Computed values

PBE predicts that a free-standing 2D crystal of Sb$_2$SeTe$_2$ has a lattice constant a of 4.231 Å, a mean distance to the nearest neighbour of 2.975 Å, a height between the outermost atoms of 7.286 Å, a shortest distance from Se to its first shell of neighbours of 2.839 Å and a longest distance from Se to its first shell of neighbours of 2.839 Å.